Simulation summary

| Crystal | Case | Theory | Result |
|---|---|---|---|
| gaseous GeMe2(OH)2 | name: dihydroxydimethylgermane | ωB97X-D3(BJ) | energy of zero-point vibrations 2.750 eV |
| gaseous W(CO)3(NH3)⁺ | doublet, cation of: amminetricarbonyltungsten | ωB97X-D3(BJ) | energy of zero-point vibrations 1.734 eV |
| gaseous CrO2I2 | name: diiododioxochromium | ωB97X-D3(BJ) | energy of zero-point vibrations 0.250 eV; lowest harmonic vibrational frequency 69 cm⁻¹; maximum harmonic vibrational wavenumber 1160 cm⁻¹ |
| gaseous ZrCl3(OAc)⁻ | doublet, anion of: (acetato)trichlorozirconium | ωB97X-D3(BJ) | energy of zero-point vibrations 1.482 eV |
| gaseous Ta(NtBu)Cl⁻ | doublet, anion of: (tert-butylimido)chlorotantalum | ωB97X-D3(BJ) | energy of zero-point vibrations 3.455 eV |
| gaseous Pt(allyl)2⁺ | doublet, cation of: bis(allyl)platinum | ωB97X-D3(BJ) | energy of zero-point vibrations 3.896 eV |
| gaseous WMe3⁻ | triplet, anion of: trimethyltungsten | ωB97X-D3(BJ) | energy of zero-point vibrations 2.767 eV |
| gaseous In(EtCp)Me2 | name: (ethylcyclopentadienyl)dimethylindium | ωB97X-D3(BJ) | energy of zero-point vibrations 5.762 eV |
| gaseous BOF | name: fluorooxoboron | ωB97X-D3(BJ) | energy of zero-point vibrations 0.260 eV |
| gaseous Bi(vinyl)2 | name: divinylbismuth | ωB97X-D3(BJ) | energy of zero-point vibrations 2.261 eV |
| gaseous SiFClBrI | name: bromochlorofluoroiodosilane | ωB97X-D3(BJ) | energy of zero-point vibrations 0.202 eV; lowest harmonic vibrational frequency 97 cm⁻¹; maximum harmonic vibrational wavenumber 927 cm⁻¹ |
| gaseous HfCl2(NMe2)⁺ | singlet, cation of: dichloro(dimethylamido)hafnium | ωB97X-D3(BJ) | energy of zero-point vibrations 2.319 eV |
| gaseous SbH3⁺ | doublet, cation of: antimony trihydride | ωB97X-D3(BJ) | energy of zero-point vibrations 0.536 eV |
| gaseous As(SH)2⁻ | singlet, anion of: bis(sulfanyl)arsenic | ωB97X-D3(BJ) | energy of zero-point vibrations 0.517 eV; lowest harmonic vibrational frequency 152 cm⁻¹; maximum harmonic vibrational wavenumber 2686 cm⁻¹ |
| gaseous LaEtCl2 | name: dichloro(ethyl)lanthanum | ωB97X-D3(BJ) | energy of zero-point vibrations 1.753 eV |
| gaseous InH(NEtMe) | name: (ethylmethylamido)hydridoindium | ωB97X-D3(BJ) | energy of zero-point vibrations 3.138 eV |
| gaseous Zn(Me-amd) | name: (N,N'-dimethylacetamidinato)zinc | ωB97X-D3(BJ) | energy of zero-point vibrations 3.571 eV |
| gaseous BMe2(OiPr)⁺ | doublet, cation of: isopropoxydimethylborane | ωB97X-D3(BJ) | energy of zero-point vibrations 4.742 eV |
| gaseous As(OMe)3⁺ | doublet, cation of: trimethoxyarsine | ωB97X-D3(BJ) | energy of zero-point vibrations 3.463 eV |
| gaseous Si(CF3)3⁻ | singlet, anion of: tris(trifluoromethyl)silicon | ωB97X-D3(BJ) | energy of zero-point vibrations 1.144 eV |
| gaseous SiCl2(NMe3)⁻ | doublet, in loosely held pieces, anion of: dichloro(trimethylamine)silicon | ωB97X-D3(BJ) | energy of zero-point vibrations 3.454 eV |
| gaseous SiHFClI | name: chlorofluoroiodosilane | ωB97X-D3(BJ) | energy of zero-point vibrations 0.402 eV; lowest harmonic vibrational frequency 136 cm⁻¹; maximum harmonic vibrational wavenumber 2333 cm⁻¹ |
| gaseous Rh(OAc)2 | name: bis(acetato)rhodium | ωB97X-D3(BJ) | energy of zero-point vibrations 2.838 eV |
| gaseous Al(tBu)3⁺ | doublet, cation of: tris(tert-butyl)aluminium | ωB97X-D3(BJ) | energy of zero-point vibrations 9.919 eV |
| gaseous In(NEtMe)3⁻ | doublet, anion of: tris(ethylmethylamido)indium | ωB97X-D3(BJ) | energy of zero-point vibrations 8.912 eV |
| gaseous Cu(NH2)2 | name: diamidocopper | ωB97X-D3(BJ) | energy of zero-point vibrations 1.364 eV; lowest harmonic vibrational frequency 123 cm⁻¹; maximum harmonic vibrational wavenumber 3669 cm⁻¹ |
| gaseous SbMe3 | name: trimethylantimony | ωB97X-D3(BJ) | energy of zero-point vibrations 2.978 eV |
| gaseous SnMe3(OiPr)⁺ | doublet, cation of: isopropoxotrimethyltin | ωB97X-D3(BJ) | energy of zero-point vibrations 5.603 eV |
| gaseous CuCp(C2H4) | name: (cyclopentadienyl)(ethylene)copper | ωB97X-D3(BJ) | energy of zero-point vibrations 3.746 eV |
| gaseous GaH(OMe)2 | name: hydridodimethoxogallium | ωB97X-D3(BJ) | energy of zero-point vibrations 2.478 eV |
| gaseous MoO(OEt)⁻ | triplet, anion of: ethoxooxomolybdenum | ωB97X-D3(BJ) | energy of zero-point vibrations 1.969 eV |
| gaseous AlCl3⁻ | doublet, anion of: aluminium trichloride | ωB97X-D3(BJ) | energy of zero-point vibrations 0.108 eV |